Calculated properties

At the r2SCAN+rVV10 level, the copper nickel telluride Cu7Ni2Te12 [Pm] shows a total magnetic moment per atom of 0.00 Bohr magnetons per atom. According to harmonic phonons in HSE06 (as a correction to r2SCAN's), the strontium cadmium oxide SrCd3O4 [P2/c] has a HSE06-calculated single-axis √⟨u²⟩ of Sr at T = 298 K of 0.076 Å and a mean vibration frequency ⟨ω⟩ of strontium atoms at the HSE06 level of 156 1/cm.